Computed values

With r2SCAN + a Boltzmann size-effect model, we obtain for lanthanum nickel silicide (LaNi₂Si) (space group R3̄m) (J ∥ [11̄01̄] on (112̄0), single crystal, Fuchs-Sondheimer-type diffuse surfaces with p = 0) (remark: not checked against measurements; its bulk resistivity comes from a calculation that missed its lab check) an electrical resistivity as a 5 nm thin film at 295 K of 63.3 μΩ·cm, an electrical resistivity as a 10 nm thin film at 295 K of 52.6 μΩ·cm and an electrical resistivity as a 20 nm thin film at 295 K of 46.3 μΩ·cm.
With GGA-PBEsol, we obtain for the band of the antisymmetric C-H stretch of CH3 bonded to Si (18 modes per cell) on Si(111), with one CH3 on each top Si atom (1.2 nm² cell) an intensity-weighted mean harmonic frequency of 3040 cm^-1.
With r2SCAN meta-GGA, we obtain for an O atom (bonded to 1 In, 1 Ga and 2 Zn; 3.43 Å from the defect) at interstitial H (charge -1; as a hydroxyl; nearest metals Zn at 2.4 Å, Zn at 2.4 Å, Zn at 2.6 Å, Zn at 2.7 Å and In at 2.7 Å) in amorphous mixed oxide of indium, gallium and zinc in the atomic proportions 1:3:6 (remark: not checked against measurements; a learned potential made the glass; it may ionize in a larger cell; metals trap two of the electrons, and in HSE06 such forms are almost never as stable as charge +1; without the cell's charged background, about 0.2 eV higher per unit of positive charge; with the core hole its sign may differ) an O 1s XPS binding energy shift (initial-state approximation) referenced to the mean of all O sites in the defect-free film of 0.51 eV and an initial-state O 1s core-level shift (CLS) from the same atom's binding energy in the pristine structure of -0.01 eV.
With harmonic transition-state theory on rev-vdW-DF2, we obtain for the dissociation of adsorbed CH₃C(O)CHCCH₂ into adsorbed CH₃C(O)CHCCH and H on the Al/Ir-terminated IrAl(110) surface (remark: this method missed its lab check on barriers) a log10 of the rate constant of the forward reaction in s⁻¹ at 200 °C of 8.4, a log10 of the rate constant of the forward reaction in s⁻¹ at 300 °C of 9.2, a log10 of the rate constant of the forward reaction in s⁻¹ at 400 °C of 9.7, a log10(k_rev/s⁻¹) at 300 °C, per site at unit coverages of 3.0 and a log10 of the probability of reaction per surface impingement from the gas at 300 °C of 0.0.
With PBE0-D3(BJ) on r2SCAN+rVV10 geometries, we obtain for the reaction Si-F + NH3 → Si-NH2 + HF of one molecule with one Si-F bond in F-doped silicon oxide (SiOF) with 7 at.% F (amorphous Si₃₆F₈O₆₈ model) (at one 1.58 Å bond picked for a low transition state, with the attacked Si bonded to F at 1.58, O at 1.60, O at 1.61 and O at 1.62 Å, and the leaving F to Si at 1.58 Å, the 1st of 2 such) (remark: the glass is a bond-switching model) a computed Γ-point band gap of the cell before the molecule is introduced of 8.47 eV, a computed cell bandgap at the Γ point with the molecule adjacent, prior to reaction of 8.09 eV and a computed HOMO–LUMO gap of the product cell at Γ of 6.82 eV.
Calculations on a Ge-for-W substitution in 2H-tungsten diselenide with r2SCAN+rVV10 with HSE06 band edges (remark: a lower state may be missing) yield a highest stable charge state of 1 e.
With r2SCAN+rVV10, we obtain for an unsupported (111) nanosheet comprising 2 cationic layers of orthorhombic Pca21-Hf₀.₅Zr₀.₅O₂ ([001] polar axis, Hf and Zr on alternating atomic planes, coverage per 45 Å² of 1 OH⁻ (positive face) and 1 H⁺ (negative face)) (remark: not checked against measurements; sensitive to the arrangement of H; the k-mesh can miss a band edge) an ionization energy at the positive polar face of 6.62 eV, an IP on the negative side of the polarization of 6.23 eV, an electron affinity of the positive polar surface of 2.51 eV, an E_vac − E_CBM at the negative polar face of 2.12 eV and a computed electronic band gap (counting any surface states) of 4.11 eV.
Calculations on an O atom (neighbours Zn at 1.98 Å (which has 4 O), Zn at 2.00 Å (4 O), In at 2.09 Å (5 O), Zn at 2.16 Å (5 O); 2.48 Å from the defect) at interstitial H (charge -1; as H on metal; nearest metals Zn at 1.5 Å, Zn at 1.9 Å, Zn at 2.3 Å, In at 2.7 Å and Zn at 3.3 Å) in amorphous mixed oxide of indium, gallium and zinc in the atomic proportions 2:1:2 with LAK ΔSCF on r2SCAN geometries (remark: not checked against measurements; a learned potential made the glass; usually not the lowest form at this charge; includes a lasting rearrangement of the glass; without the cell's charged background, about 0.2 eV higher per unit of positive charge) yield a XPS chemical shift ΔE_b of the O 1s level relative to its mean in the defect-free film of -0.71 eV.
Calculations on wurtzite GaN with 8.33% Zn and 8.33% Si on the cation sublattice (film orientation (0001), +2% biaxial strain, Ga₄₀Zn₄Si₄N₄₈ simulation cell, one quasi-random structure) with DFT-LDA (remark: not checked against measurements) yield a kt² of 2.9 %.
Calculations on the polar Pca2₁ phase of ZrO₂ with 18.8 cat.% Ce (zero stress, single Zr₂₆Ce₆O₆₄ SQS, homogeneous polarization switching via Pbcm, O ions crossing the cation planes) with GGA-PBEsol (remark: not checked against measurements) yield an energy barrier to polarisation reversal, ΔE_b of 126.7 meV per formula unit, a reaction energy of polarization switching, E_final − E_initial, without dopant rearrangement of 1.1 meV per formula unit and a P_s = ΔP/2 along the c axis of 75.8 μC/cm2.
With transition-state theory on r2SCAN+rVV10, we obtain for the reaction Hf(NMe2)4 → Hf(NMe2)3* + NMe2* (Hf(NMe2)4 = tetrakis(dimethylamido)hafnium) on a-WO₃ surface (4.1 OH nm⁻²) representing the native oxide of tungsten (1.46 nm² supercell, gas pressure 10 Pa) (remark: this method missed its lab check on sticking probabilities; a lower path may exist; one patch of a glass that a learned potential made; the product can fall back, so it assumes a further step that takes 1 s; with estimated vibrations) a log10 of the net turnover frequency in s⁻¹ at 150 °C, neglecting competing reactions of -1.0, a log10 of the net turnover frequency in s⁻¹ at 250 °C, neglecting competing reactions of -1.5, a log10 of the net turnover frequency in s⁻¹ at 350 °C, neglecting competing reactions of -4.1 and a log10 of the net turnover frequency in s⁻¹ at 450 °C, neglecting competing reactions of -6.1.
With r2SCAN with semicore states, we obtain for an O atom (bonded to 2 Ga and 2 Zn at 1.87 to 2.26 Å) in amorphous gallium-zinc oxide (1:1 Ga:Zn) (pristine structure from quench run 2) (remark: such values missed their lab check; a learned potential made the glass) an oxygen-17 quadrupolar coupling C_Q of -4.04 MHz.